Relaxed structures from a DFT study of the CsCl-type NiAl(110) / 7 atomic planes of N-terminated rock-salt TaN(111) / CsCl-type NiAl(110) junction

They can include metastable forms and reference structures, such as a clean host or a free molecule. Learned potentials proposed many of the starting structures, and made any amorphous part.

The stack (Al80N44Ni80Ta33), relaxed in r2SCAN under constraints:
237
Lattice="8.1417 0 0 0.1958 11.368 0 0 0 40" pbc="T T F"
Ni 0.267 1.154 4.745
Ni 4.338 1.154 4.745
Al 2.327 2.575 4.745
Al 6.397 2.575 4.745
Ni 0.316 3.996 4.745
Ni 4.386 3.996 4.745
Al 2.376 5.417 4.745
Al 6.446 5.417 4.745
Ni 0.365 6.838 4.745
Ni 4.435 6.838 4.745
Al 2.424 8.259 4.745
Al 6.495 8.259 4.745
Ni 0.414 9.68 4.745
Ni 4.484 9.68 4.745
Al 2.473 11.101 4.745
Al 6.544 11.101 4.745
Ni 2.302 1.154 6.775
Ni 6.373 1.154 6.775
Al 0.291 2.575 6.775
Al 4.362 2.575 6.775
Ni 2.351 3.996 6.775
Ni 6.422 3.996 6.775
Al 0.34 5.417 6.775
Al 4.411 5.417 6.775
Ni 2.4 6.838 6.775
Ni 6.471 6.838 6.775
Al 0.389 8.259 6.775
Al 4.46 8.259 6.775
Ni 2.449 9.68 6.775
Ni 6.52 9.68 6.775
Al 0.438 11.101 6.775
Al 4.509 11.101 6.775
Ni 0.264 1.169 8.813
Ni 4.33 1.155 8.796
Al 2.323 2.576 8.82
Al 6.396 2.575 8.794
Ni 0.321 3.994 8.819
Ni 4.383 3.995 8.781
Al 2.371 5.413 8.814
Al 6.45 5.422 8.796
Ni 0.359 6.824 8.798
Ni 4.437 6.837 8.781
Al 2.423 8.255 8.806
Al 6.495 8.261 8.798
Ni 0.414 9.683 8.779
Ni 4.474 9.683 8.792
Al 2.47 11.107 8.812
Al 6.541 11.097 8.793
Ni 6.381 1.145 10.799
Al 4.351 2.575 10.823
Ni 6.433 4.005 10.796
Al 4.408 5.429 10.801
Ni 6.488 6.84 10.838
Al 0.396 8.274 10.789
Al 4.464 8.257 10.808
Ni 2.453 9.678 10.843
Ni 6.536 9.681 10.832
Al 0.444 11.097 10.815
Al 4.508 11.111 10.833
Ni 2.278 1.159 10.875
Al 0.298 2.58 10.89
Ni 2.351 3.996 10.88
Al 0.341 5.379 10.87
Ni 2.385 6.83 10.861
Ni 4.51 9.668 12.75
Ni 4.358 1.197 12.846
Al 6.354 2.593 12.775
Ni 4.367 4.035 12.781
Ni 4.479 6.828 12.829
Ni 0.321 6.901 12.772
Ni 0.449 9.692 12.846
Ni 0.277 1.065 12.872
Al 6.464 5.405 12.891
Al 2.318 5.46 12.931
Al 2.475 8.26 12.905
Al 6.484 8.267 12.9
Al 2.539 11.092 12.934
Al 6.519 11.115 12.877
Al 2.35 2.537 12.994
Ni 0.322 3.886 13.061
Ta 7.614 2.069 15.141
Ta 4.513 2.849 15.099
Ta 4.064 6.39 15.212
Ta 0.756 6.976 15.16
Ta 0.421 10.238 15.223
Ta 1.822 4.059 15.383
N 2.516 7.605 15.678
N 3.69 4.536 15.826
N 7.258 0.272 15.948
N 7.9 8.54 15.942
N 2.178 10.616 16.003
N 6.266 3.171 16.067
N 5.903 6.264 16.13
N 1.013 2.431 16.23
N 0.555 5.363 16.242
N 4.172 1.275 16.274
N 5.137 9.816 16.434
Ta 3.31 9.088 16.726
Ta 2.295 1.064 16.754
Ta 6.143 8.117 16.827
Ta 6.934 4.819 16.87
Ta 5.57 0.164 17.004
N 3.147 9.099 18.607
N 2.285 0.9 18.65
N 6.16 8.051 18.718
N 6.879 4.937 18.788
N 0.9 7.001 18.846
N 8.296 10.168 18.812
N 5.47 11.246 18.847
N 7.485 1.893 18.909
N 1.603 3.904 18.89
N 3.924 5.989 18.866
N 4.612 2.912 18.978
Ta 2.195 5.69 19.669
Ta 0.495 0.362 19.777
Ta 8.048 3.473 19.844
Ta 2.92 2.675 19.893
Ta 1.46 8.716 19.916
Ta 7.414 6.72 19.978
Ta 4.417 7.621 20.009
Ta 5.055 4.618 20.105
Ta 6.688 9.822 20.087
Ta 3.731 10.845 20.061
Ta 5.767 1.63 20.175
N 2.661 7.439 20.845
N 1.967 10.495 20.808
N 3.961 1.16 20.946
N 3.323 4.309 20.939
N 5.634 6.402 20.936
N 7.85 8.412 20.906
N 4.866 9.463 20.858
N 6.996 0.128 20.957
N 6.339 3.304 21.015
N 1.092 2.203 21.087
N 0.387 5.379 21.091
Ta 1.208 2.118 22.992
Ta 0.474 5.374 23.013
N 2.52 0.859 23.647
N 1.682 3.926 23.604
N 1.079 7.049 23.726
N 7.608 1.939 23.833
N 6.881 4.916 23.762
N 6.191 8.027 23.762
N 3.264 9.128 23.834
N 0.373 10.143 23.817
N 5.593 11.195 23.886
N 3.825 5.996 23.99
N 4.601 2.964 24.189
Ta 7.975 8.406 24.512
Ta 5.682 6.306 24.589
Ta 5.06 9.405 24.596
Ta 2.14 10.549 24.592
Ta 7.163 0.168 24.686
Ta 4.163 1.101 24.724
Ta 6.454 3.26 24.813
Ta 3.289 4.297 24.785
Ta 2.733 7.491 24.822
Ni 6.926 9.424 26.801
Ni 6.953 6.647 26.923
Ni 2.979 9.598 26.919
Ni 2.771 0.974 26.973
Ni 6.736 1.124 26.954
Al 0.74 2.371 27.03
Al 0.778 5.197 27
Al 4.834 7.961 26.97
Al 0.937 8.083 27
Al 0.831 10.945 27.035
Ni 2.744 3.765 27.137
Al 4.917 5.155 27.055
Ni 2.819 6.444 27.112
Al 5.01 10.926 27.061
Al 4.771 2.432 27.188
Ni 6.944 3.797 27.157
Ni 0.808 6.657 29.048
Al 2.871 8.065 29.012
Al 6.946 8.074 28.972
Ni 0.854 9.491 29.043
Ni 4.933 9.451 29.014
Al 2.93 10.89 29.034
Al 6.996 10.897 28.999
Ni 0.736 0.935 29.079
Ni 4.808 0.941 29.111
Al 2.771 2.344 29.112
Al 6.859 2.361 29.122
Ni 0.764 3.791 29.102
Ni 4.855 3.828 29.136
Al 2.818 5.195 29.147
Al 6.908 5.262 29.077
Ni 4.865 6.632 29.061
Ni 2.764 0.925 31.105
Ni 6.826 0.922 31.108
Al 0.742 2.361 31.111
Al 4.819 2.371 31.119
Ni 2.791 3.788 31.129
Ni 6.883 3.808 31.114
Al 0.787 5.23 31.106
Al 4.865 5.234 31.122
Ni 2.845 6.666 31.115
Ni 6.927 6.67 31.077
Al 0.838 8.068 31.082
Al 4.91 8.061 31.084
Ni 2.9 9.474 31.093
Ni 6.966 9.47 31.065
Al 0.888 10.888 31.093
Al 4.965 10.878 31.093
Ni 0.72 0.952 33.126
Ni 4.791 0.952 33.126
Al 2.78 2.373 33.126
Al 6.851 2.373 33.126
Ni 0.769 3.794 33.126
Ni 4.84 3.794 33.126
Al 2.829 5.215 33.126
Al 6.9 5.215 33.126
Ni 0.818 6.636 33.126
Ni 4.889 6.636 33.126
Al 2.878 8.057 33.126
Al 6.949 8.057 33.126
Ni 0.867 9.478 33.126
Ni 4.938 9.478 33.126
Al 2.927 10.899 33.126
Al 6.998 10.899 33.126
Ni 2.755 0.952 35.156
Ni 6.826 0.952 35.156
Al 0.744 2.373 35.156
Al 4.815 2.373 35.156
Ni 2.804 3.794 35.156
Ni 6.875 3.794 35.156
Al 0.793 5.215 35.156
Al 4.864 5.215 35.156
Ni 2.853 6.636 35.156
Ni 6.924 6.636 35.156
Al 0.842 8.057 35.156
Al 4.913 8.057 35.156
Ni 2.902 9.478 35.156
Ni 6.973 9.478 35.156
Al 0.891 10.899 35.156
Al 4.962 10.899 35.156

The stack (Al76N44Ni76Ta33), relaxed in r2SCAN under constraints:
229
Lattice="8.1417 0 0 0.1958 11.368 0 0 0 40" pbc="T T F"
Ni 2.977 0.965 6.5
Ni 7.048 0.965 6.5
Al 0.966 2.386 6.5
Al 5.037 2.386 6.5
Ni 3.026 3.807 6.5
Ni 7.097 3.807 6.5
Al 1.015 5.228 6.5
Al 5.086 5.228 6.5
Ni 3.075 6.649 6.5
Ni 7.146 6.649 6.5
Al 1.064 8.07 6.5
Al 5.135 8.07 6.5
Ni 3.124 9.491 6.5
Ni 7.195 9.491 6.5
Al 1.113 10.912 6.5
Al 5.184 10.912 6.5
Ni 0.942 0.965 8.53
Ni 5.013 0.965 8.53
Al 3.002 2.386 8.53
Al 7.073 2.386 8.53
Ni 0.991 3.807 8.53
Ni 5.062 3.807 8.53
Al 3.051 5.228 8.53
Al 7.122 5.228 8.53
Ni 1.04 6.649 8.53
Ni 5.111 6.649 8.53
Al 3.1 8.07 8.53
Al 7.171 8.07 8.53
Ni 1.089 9.491 8.53
Ni 5.16 9.491 8.53
Al 3.149 10.912 8.53
Al 7.22 10.912 8.53
Ni 7.073 0.984 10.537
Ni 7.094 3.824 10.546
Al 5.093 5.215 10.526
Ni 3.076 6.632 10.543
Al 5.138 8.053 10.524
Ni 3.11 9.469 10.55
Ni 2.967 0.991 10.578
Al 0.975 2.426 10.594
Al 5.036 2.39 10.581
Ni 3.054 3.811 10.56
Al 1.02 5.219 10.573
Ni 7.153 6.649 10.584
Al 1.063 8.059 10.559
Ni 7.185 9.472 10.554
Al 1.116 10.893 10.557
Al 5.18 10.925 10.553
Al 7.068 2.431 12.524
Ni 5.101 6.561 12.517
Ni 5.13 9.433 12.492
Al 7.214 10.91 12.531
Ni 0.935 0.924 12.567
Ni 4.971 0.971 12.647
Al 2.953 2.447 12.61
Ni 5.053 3.899 12.636
Al 3.051 5.24 12.611
Al 7.136 5.299 12.627
Ni 1.101 6.669 12.593
Al 3.179 7.99 12.593
Al 7.144 8.046 12.648
Ni 1.115 9.391 12.629
Al 3.155 10.891 12.56
Ni 0.99 4.065 12.837
Al 0.883 2.382 14.421
Ni 5.407 8.075 14.434
Ni 2.937 0.9 14.549
Ni 6.993 1.023 14.468
Al 4.947 2.411 14.517
Ni 6.933 3.82 14.481
Ni 3.175 9.373 14.466
Ni 7.432 9.567 14.497
Al 5.259 10.716 14.52
Al 1.2 7.962 14.631
Al 1.185 10.917 14.56
Al 5.014 5.543 14.81
Ta 1.497 5.001 15.274
N 0.569 6.685 15.934
N 3.404 5.288 15.951
N 5.611 7.057 16.045
N 1.41 3.101 16.098
N 2.682 8.449 16.121
N 1.818 0.117 16.229
N 4.134 2.152 16.197
N 6.125 4.315 16.174
N 7.968 9.493 16.348
N 7.069 1.22 16.381
N 4.999 10.567 16.396
Ta 6.11 8.895 16.77
Ta 7.757 3.177 16.944
Ta 7.188 5.927 16.979
Ta 5.367 0.948 17.294
Ta 3.761 6.907 17.279
Ta 2.396 1.816 17.425
Ta 4.477 3.933 17.447
Ta 3.195 10.064 17.415
Ta 1.056 8.155 17.469
Ta 0.326 11.201 17.489
N 7.253 7.662 18.362
N 4.631 8.645 18.385
N 0.435 1.776 18.459
N 2.719 3.625 18.512
N 7.934 4.582 18.536
N 5.146 5.781 18.458
N 2.12 6.599 18.53
N 3.616 0.435 18.617
N 5.737 2.516 18.682
N 1.47 9.867 18.747
N 6.698 10.872 18.661
Ta 6.121 4.353 19.699
Ta 3.319 5.273 19.687
Ta 0.394 6.376 19.746
Ta 2.782 8.406 19.728
Ta 1.739 0.308 19.828
Ta 1.113 3.29 19.813
Ta 5.667 7.374 19.831
Ta 7.813 9.303 19.783
Ta 4.943 10.425 19.837
Ta 3.871 2.188 19.885
Ta 7.109 1.198 19.983
N 1.044 7.977 21.041
N 3.181 10.225 21.04
N 5.247 0.771 21.115
N 7.461 3.113 21.053
N 4.51 3.879 21.069
N 6.968 5.811 21.058
N 3.676 6.906 21.081
N 8.302 11.037 21.135
N 1.623 5.052 21.174
N 6.219 9.282 21.15
N 2.582 1.479 21.399
Ta 5.137 5.706 22.123
Ta 4.435 8.655 22.098
Ta 0.585 1.553 22.174
Ta 2.752 3.455 22.238
Ta 7.25 7.647 22.162
Ta 1.524 9.688 22.169
Ta 5.898 2.443 22.331
Ta 7.936 4.503 22.596
Ta 2.238 6.55 22.718
Ta 6.781 10.703 22.77
Ta 3.531 0.52 22.926
N 5.536 7.348 23.35
N 2.696 8.431 23.289
N 4.897 10.308 23.305
N 6.997 1.189 23.444
N 0.345 6.353 23.423
N 8.02 9.287 23.446
N 4.092 2.402 23.487
N 1.035 3.181 23.539
N 6.181 4.282 23.486
N 3.469 5.167 23.478
N 1.866 11.365 23.483
Al 4.724 4.155 24.761
Al 0.892 10.289 25.018
Al 5.03 7.396 25.134
Ni 2.522 0.333 25.247
Ni 6.925 0.444 25.198
Ni 4.54 1.712 25.193
Al 0.77 2.247 25.186
Ni 3.023 6.007 25.216
Al 0.721 7.07 25.166
Ni 2.802 8.638 25.201
Ni 7.072 9.002 25.188
Al 4.941 10.426 25.196
Ni 0.707 0.464 27.041
Al 6.963 4.613 27.036
Ni 4.924 5.9 27.01
Ni 0.867 8.776 27.032
Ni 4.987 8.848 27.014
Al 2.837 1.813 27.078
Al 6.805 1.857 27.08
Ni 4.879 3.268 27.113
Al 2.81 4.561 27.101
Al 6.967 7.392 27.089
Al 2.906 10.235 27.119
Al 7.033 10.327 27.149
Ni 4.811 0.394 27.195
Ni 0.854 5.933 27.217
Al 2.906 7.378 27.178
Ni 0.776 3.229 27.285
Ni 2.761 0.335 29.122
Ni 6.848 0.361 29.144
Ni 2.812 3.179 29.137
Ni 6.884 3.195 29.143
Al 4.874 4.61 29.147
Ni 6.92 6.017 29.13
Al 0.846 7.444 29.145
Al 4.928 7.433 29.108
Ni 6.99 8.852 29.124
Al 0.899 10.285 29.106
Al 4.972 10.272 29.132
Al 0.754 1.744 29.168
Al 4.825 1.78 29.163
Al 0.799 4.613 29.228
Ni 2.861 6.013 29.177
Ni 2.902 8.855 29.16
Ni 0.724 0.34 31.175
Ni 4.795 0.34 31.175
Al 2.784 1.761 31.175
Al 6.855 1.761 31.175
Ni 0.773 3.181 31.175
Ni 4.844 3.181 31.175
Al 2.833 4.602 31.175
Al 6.904 4.602 31.175
Ni 0.822 6.023 31.175
Ni 4.893 6.023 31.175
Al 2.882 7.444 31.175
Al 6.953 7.444 31.175
Ni 0.871 8.865 31.175
Ni 4.942 8.865 31.175
Al 2.931 10.286 31.175
Al 7.002 10.286 31.175
Ni 2.76 0.34 33.205
Ni 6.83 0.34 33.205
Al 0.749 1.761 33.205
Al 4.82 1.761 33.205
Ni 2.809 3.181 33.205
Ni 6.879 3.181 33.205
Al 0.798 4.602 33.205
Al 4.868 4.602 33.205
Ni 2.858 6.023 33.205
Ni 6.928 6.023 33.205
Al 0.847 7.444 33.205
Al 4.917 7.444 33.205
Ni 2.906 8.865 33.205
Ni 6.977 8.865 33.205
Al 0.896 10.286 33.205
Al 4.966 10.286 33.205

The stack (Al76N44Ni76Ta33), relaxed in r2SCAN under constraints:
229
Lattice="8.1417 0 0 0.1958 11.368 0 0 0 40" pbc="T T F"
Ni 2.977 0.965 6.5
Ni 7.048 0.965 6.5
Al 0.966 2.386 6.5
Al 5.037 2.386 6.5
Ni 3.026 3.807 6.5
Ni 7.097 3.807 6.5
Al 1.015 5.228 6.5
Al 5.086 5.228 6.5
Ni 3.075 6.649 6.5
Ni 7.146 6.649 6.5
Al 1.064 8.07 6.5
Al 5.135 8.07 6.5
Ni 3.124 9.491 6.5
Ni 7.195 9.491 6.5
Al 1.113 10.912 6.5
Al 5.184 10.912 6.5
Ni 0.942 0.965 8.53
Ni 5.013 0.965 8.53
Al 3.002 2.386 8.53
Al 7.073 2.386 8.53
Ni 0.991 3.807 8.53
Ni 5.062 3.807 8.53
Al 3.051 5.228 8.53
Al 7.122 5.228 8.53
Ni 1.04 6.649 8.53
Ni 5.111 6.649 8.53
Al 3.1 8.07 8.53
Al 7.171 8.07 8.53
Ni 1.089 9.491 8.53
Ni 5.16 9.491 8.53
Al 3.149 10.912 8.53
Al 7.22 10.912 8.53
Ni 7.091 3.808 10.533
Al 1.009 5.212 10.485
Al 5.086 5.224 10.549
Ni 3.072 6.63 10.539
Al 1.06 8.094 10.537
Al 5.134 8.063 10.537
Ni 2.972 0.974 10.566
Ni 7.042 0.964 10.557
Al 0.964 2.374 10.57
Al 5.029 2.396 10.6
Ni 3.028 3.802 10.565
Ni 7.149 6.667 10.573
Ni 3.106 9.486 10.55
Ni 7.189 9.498 10.59
Al 1.111 10.918 10.605
Al 5.183 10.915 10.581
Ni 1.048 6.613 12.419
Al 7.051 2.43 12.537
Ni 0.953 3.875 12.507
Al 3.001 2.438 12.594
Al 2.99 5.218 12.635
Al 7.158 5.28 12.59
Ni 5.095 6.603 12.555
Al 3.14 7.964 12.566
Ni 5.129 9.418 12.554
Al 3.145 10.882 12.561
Al 7.267 10.935 12.607
Ni 5 0.945 12.688
Ni 0.959 1.033 12.715
Ni 5.041 3.97 12.695
Al 7.139 8.04 12.653
Ni 1.133 9.391 12.677
Ni 3.187 9.307 14.436
Ni 2.947 0.899 14.479
Ni 7.098 1.151 14.529
Al 4.954 2.456 14.517
Ni 7.008 3.837 14.472
Al 1.104 7.654 14.503
Ni 7.489 9.518 14.524
Al 1.079 2.732 14.575
Ni 5.498 8.065 14.563
Al 5.298 10.764 14.561
Al 1.257 10.86 14.732
Al 5.139 5.547 14.779
N 6.544 4.734 16.098
N 0.907 6.756 16.147
N 2.17 0.411 16.248
N 1.548 3.469 16.248
N 3.836 5.566 16.217
N 3.104 8.768 16.233
N 4.428 2.514 16.305
N 6.037 7.538 16.276
N 0.25 9.824 16.27
N 7.475 1.423 16.389
N 5.31 10.854 16.435
Ta 6.545 9.343 16.948
Ta 1.946 5.286 17.097
Ta 7.77 3.379 17.218
Ta 4.185 7.357 17.168
Ta 5.697 1.269 17.287
Ta 7.343 6.256 17.375
Ta 0.511 0.13 17.515
Ta 2.716 2.094 17.484
Ta 5.063 4.169 17.504
Ta 1.413 8.403 17.518
Ta 3.542 10.401 17.474
N 7.626 8.13 18.512
N 4.921 8.987 18.519
N 0.914 1.946 18.586
N 3.216 3.971 18.586
N 0.469 4.764 18.613
N 5.494 6.081 18.596
N 2.676 6.775 18.565
N 7.046 11.035 18.641
N 4.053 0.712 18.699
N 6.24 2.689 18.756
N 1.843 10.23 18.769
Ta 3.038 8.686 19.693
Ta 6.749 4.579 19.756
Ta 0.814 6.595 19.757
Ta 2.224 0.618 19.945
Ta 7.544 1.364 19.949
Ta 4.362 2.484 19.942
Ta 6.046 7.737 19.92
Ta 8.281 9.676 19.887
Ta 1.578 3.484 19.99
Ta 3.913 5.485 19.993
Ta 5.375 10.627 19.95
N 7.926 3.216 21.105
N 2.051 5.303 21.088
N 7.295 6.218 21.052
N 4.133 7.274 21.057
N 1.429 8.19 21.105
N 3.594 10.416 21.051
N 0.401 0.035 21.238
N 5.131 4.045 21.174
N 5.736 1.097 21.252
N 6.669 9.558 21.251
N 3.104 1.799 21.496
Ta 5.532 5.925 22.205
Ta 7.689 7.952 22.229
Ta 4.86 8.882 22.219
Ta 1.943 9.986 22.216
Ta 1.11 1.847 22.277
Ta 3.191 3.818 22.321
Ta 6.419 2.882 22.476
Ta 2.623 6.756 22.609
Ta 7.169 11.041 22.867
Ta 4.018 0.879 23.062
N 3.071 8.645 23.328
N 5.28 10.589 23.346
N 5.987 7.613 23.427
N 7.505 1.501 23.524
N 0.757 6.689 23.518
N 0.299 9.59 23.499
N 2.139 0.307 23.554
N 4.609 2.755 23.594
N 3.933 5.459 23.56
N 1.501 3.386 23.692
N 6.72 4.581 23.707
Ta 0.423 4.922 24.412
Al 5.107 4.385 24.861
Al 1.283 10.533 25.069
Al 1.156 2.157 25.192
Ni 3.329 6.224 25.235
Al 1.194 7.617 25.162
Al 5.369 7.624 25.178
Ni 3.245 8.945 25.249
Ni 7.434 9.301 25.229
Al 5.323 10.638 25.249
Ni 7.281 0.621 25.252
Ni 4.941 1.934 25.293
Ni 2.967 0.483 25.352
Ni 1.102 6.022 26.875
Ni 1.034 0.648 27.111
Al 3.144 2.035 27.137
Al 7.076 2.061 27.108
Al 3.114 4.781 27.117
Al 7.188 4.818 27.08
Ni 5.2 6.177 27.094
Al 7.328 7.617 27.09
Ni 5.32 9.043 27.066
Ni 1.203 9.096 27.106
Ni 1.031 3.419 27.162
Ni 5.146 3.502 27.197
Al 3.175 7.596 27.195
Al 3.26 10.442 27.222
Al 7.334 10.554 27.217
Ni 5.088 0.586 27.261
Ni 7.224 6.24 29.143
Al 1.145 7.624 29.123
Al 5.233 7.657 29.146
Ni 3.062 0.57 29.176
Ni 7.152 0.592 29.186
Al 1.057 1.997 29.173
Al 5.126 2.002 29.204
Ni 3.114 3.423 29.163
Ni 7.189 3.423 29.158
Al 1.099 4.844 29.161
Al 5.179 4.84 29.194
Ni 3.175 6.234 29.202
Ni 3.18 9.04 29.2
Ni 7.301 9.05 29.155
Al 1.203 10.511 29.167
Al 5.279 10.482 29.184
Ni 1.033 0.561 31.2
Ni 5.104 0.561 31.2
Al 3.093 1.982 31.2
Al 7.164 1.982 31.2
Ni 1.082 3.402 31.2
Ni 5.153 3.402 31.2
Al 3.142 4.823 31.2
Al 7.213 4.823 31.2
Ni 1.131 6.244 31.2
Ni 5.202 6.244 31.2
Al 3.191 7.665 31.2
Al 7.262 7.665 31.2
Ni 1.18 9.086 31.2
Ni 5.251 9.086 31.2
Al 3.24 10.507 31.2
Al 7.311 10.507 31.2
Ni 3.069 0.561 33.23
Ni 7.139 0.561 33.23
Al 1.058 1.982 33.23
Al 5.129 1.982 33.23
Ni 3.118 3.402 33.23
Ni 7.188 3.402 33.23
Al 1.107 4.823 33.23
Al 5.177 4.823 33.23
Ni 3.167 6.244 33.23
Ni 7.237 6.244 33.23
Al 1.156 7.665 33.23
Al 5.226 7.665 33.23
Ni 3.215 9.086 33.23
Ni 7.286 9.086 33.23
Al 1.205 10.507 33.23
Al 5.275 10.507 33.23

The stack (Al76N44Ni76Ta33), relaxed in r2SCAN under constraints:
229
Lattice="8.1417 0 0 0.1958 11.368 0 0 0 40" pbc="T T F"
Ni 0.587 1.331 6.5
Ni 4.658 1.331 6.5
Al 2.647 2.752 6.5
Al 6.718 2.752 6.5
Ni 0.636 4.173 6.5
Ni 4.707 4.173 6.5
Al 2.696 5.594 6.5
Al 6.767 5.594 6.5
Ni 0.685 7.015 6.5
Ni 4.756 7.015 6.5
Al 2.745 8.436 6.5
Al 6.816 8.436 6.5
Ni 0.734 9.857 6.5
Ni 4.805 9.857 6.5
Al 2.794 11.278 6.5
Al 6.865 11.278 6.5
Ni 2.623 1.331 8.53
Ni 6.694 1.331 8.53
Al 0.612 2.752 8.53
Al 4.683 2.752 8.53
Ni 2.672 4.173 8.53
Ni 6.743 4.173 8.53
Al 0.661 5.594 8.53
Al 4.732 5.594 8.53
Ni 2.721 7.015 8.53
Ni 6.792 7.015 8.53
Al 0.71 8.436 8.53
Al 4.781 8.436 8.53
Ni 2.77 9.857 8.53
Ni 6.84 9.857 8.53
Al 0.759 11.278 8.53
Al 4.83 11.278 8.53
Ni 0.633 4.17 10.535
Al 2.689 5.571 10.48
Al 6.767 5.577 10.548
Ni 4.753 6.992 10.527
Al 6.819 8.428 10.53
Al 2.744 8.468 10.531
Ni 0.578 1.337 10.566
Ni 4.652 1.347 10.581
Al 2.641 2.739 10.566
Al 6.709 2.758 10.606
Ni 4.711 4.157 10.568
Ni 0.692 7.02 10.582
Ni 0.724 9.872 10.583
Ni 4.795 9.865 10.555
Al 2.794 11.29 10.604
Al 6.862 11.295 10.587
Ni 2.736 6.98 12.39
Ni 2.628 4.226 12.496
Ni 6.771 6.95 12.527
Ni 6.801 9.787 12.536
Al 0.578 2.825 12.56
Al 4.672 2.797 12.625
Al 0.69 5.633 12.625
Al 4.649 5.587 12.619
Al 4.832 8.339 12.552
Al 0.694 8.395 12.633
Ni 2.847 9.791 12.645
Al 0.807 11.299 12.603
Al 4.829 11.253 12.59
Ni 6.679 1.343 12.73
Ni 2.641 1.41 12.708
Ni 6.677 4.308 12.704
Ni 4.693 1.227 14.537
Ni 0.642 1.529 14.518
Ni 0.388 4.263 14.549
Al 2.918 7.925 14.493
Ni 7.17 8.415 14.503
Ni 4.868 9.629 14.48
Ni 1.136 9.771 14.494
Al 7.002 11.09 14.532
Al 6.59 2.826 14.611
Al 2.666 3.095 14.576
Al 6.646 5.9 14.726
Al 2.841 11.36 14.783
N 2.459 7.005 16.126
N 3.771 0.834 16.227
N 8.187 5.006 16.246
N 5.423 5.953 16.203
N 4.541 9.052 16.229
N 3.067 3.765 16.253
N 7.405 7.944 16.28
N 1.788 10.334 16.255
N 0.898 1.792 16.365
N 6.029 2.934 16.38
N 6.968 11.121 16.356
Ta 1.142 8.434 16.634
Ta 1.88 5.252 17.34
Ta 5.554 1.117 17.431
Ta 4.73 4.351 17.382
Ta 4.121 7.316 17.361
Ta 6.327 9.39 17.378
Ta 0.331 0.149 17.528
Ta 2.607 2.16 17.532
Ta 7.816 3.173 17.454
Ta 7.053 6.28 17.512
Ta 3.495 10.461 17.484
N 3.842 0.751 18.837
N 0.323 4.737 18.817
N 5.216 6.04 18.796
N 4.689 9.011 18.796
N 0.96 1.808 18.945
N 3.037 3.942 18.857
N 2.581 6.681 18.855
N 7.186 7.919 18.913
N 1.867 10.482 18.925
N 6.939 11.123 18.856
N 6.465 2.468 18.96
Ta 2.713 8.653 19.589
Ta 8.237 9.542 19.604
Ta 4.511 2.604 19.699
Ta 0.65 6.683 19.674
Ta 6.534 4.526 19.755
Ta 5.216 10.73 20.024
Ta 3.702 5.566 20.293
Ta 5.726 7.489 20.348
Ta 1.999 0.551 20.443
Ta 1.445 3.409 20.374
Ta 7.523 1.439 20.458
N 3.05 2.173 21.135
N 3.771 7.624 21.088
N 1.135 8.284 21.102
N 0.423 10.978 21.123
N 7.655 3.411 21.192
N 1.771 5.356 21.23
N 7.199 6.151 21.191
N 6.394 9.341 21.211
N 3.494 10.338 21.191
N 5.547 1.082 21.251
N 5.02 4.053 21.252
Ta 3.183 3.812 22.535
Ta 7.63 7.932 22.516
Ta 1.763 9.943 22.52
Ta 2.42 6.919 22.594
Ta 4.683 8.975 22.617
Ta 6.938 11 22.563
Ta 3.91 0.702 22.669
Ta 6.116 2.776 22.686
Ta 0.215 4.841 22.708
Ta 5.507 5.741 22.665
Ta 0.952 1.658 23.413
N 4.208 7.159 23.667
N 1.197 8.3 23.682
N 3.464 10.339 23.691
N 5.696 1.041 23.818
N 2.831 2.148 23.767
N 4.813 4.139 23.845
N 2.049 5.087 23.801
N 7.169 6.328 23.794
N 6.465 9.259 23.821
N 0.503 11.127 23.792
N 7.777 3.087 23.921
Al 3.592 4.192 25.322
Al 7.592 10.099 25.265
Al 3.647 7.266 25.437
Ni 3.067 1.678 25.545
Ni 1.708 5.829 25.499
Al 7.571 6.997 25.472
Ni 1.452 8.563 25.53
Ni 5.543 8.865 25.511
Al 3.43 10.37 25.516
Ni 0.959 0.321 25.554
Ni 5.369 0.463 25.567
Al 7.318 2.168 25.554
Ni 3.559 5.784 27.344
Ni 3.557 8.749 27.318
Ni 7.595 8.682 27.34
Ni 7.389 0.301 27.403
Al 1.401 1.697 27.414
Al 1.404 4.459 27.423
Al 5.588 4.505 27.429
Al 5.565 7.295 27.422
Al 1.484 10.161 27.445
Ni 3.436 0.305 27.512
Al 5.404 1.753 27.496
Ni 3.466 3.142 27.521
Al 1.516 7.267 27.487
Al 5.604 10.207 27.457
Ni 7.609 5.866 27.551
Ni 7.5 3.112 27.658
Al 3.527 7.334 29.442
Al 7.638 10.17 29.443
Ni 1.37 0.22 29.465
Ni 5.441 0.227 29.493
Al 7.492 1.624 29.516
Al 3.417 1.664 29.518
Ni 1.402 3.072 29.466
Ni 5.482 3.1 29.521
Al 3.468 4.515 29.5
Ni 1.461 5.923 29.512
Ni 5.525 5.935 29.479
Al 7.595 7.353 29.482
Ni 5.584 8.745 29.467
Ni 1.515 8.755 29.482
Al 3.569 10.165 29.46
Al 7.547 4.521 29.568
Ni 3.394 0.235 31.518
Ni 7.465 0.235 31.518
Al 1.383 1.656 31.518
Al 5.454 1.656 31.518
Ni 3.443 3.077 31.518
Ni 7.514 3.077 31.518
Al 1.432 4.498 31.518
Al 5.503 4.498 31.518
Ni 3.492 5.919 31.518
Ni 7.563 5.919 31.518
Al 1.481 7.34 31.518
Al 5.552 7.34 31.518
Ni 3.541 8.761 31.518
Ni 7.612 8.761 31.518
Al 1.53 10.182 31.518
Al 5.601 10.182 31.518
Ni 1.359 0.235 33.548
Ni 5.43 0.235 33.548
Al 3.419 1.656 33.548
Al 7.489 1.656 33.548
Ni 1.408 3.077 33.548
Ni 5.479 3.077 33.548
Al 3.468 4.498 33.548
Al 7.538 4.498 33.548
Ni 1.457 5.919 33.548
Ni 5.527 5.919 33.548
Al 3.517 7.34 33.548
Al 7.587 7.34 33.548
Ni 1.506 8.761 33.548
Ni 5.576 8.761 33.548
Al 3.565 10.182 33.548
Al 7.636 10.182 33.548
